formula & system & method & remark & total reaction energy per atom removed [eV] \\
\hline
β-ZrF4(100) plus one ZrF4 formula unit & reaction Zr* + 4 F* + 4 HNMe2(g) → Zr(NMe2)4(g) + 4 HF(g) at the added Zr atom (originally bonded to 6 F), 1.54 nm² surface cell & ωB97M-V//r²SCAN+rVV10 & r2SCAN+rVV10 missed its lab check on which materials etch & 6.97 \\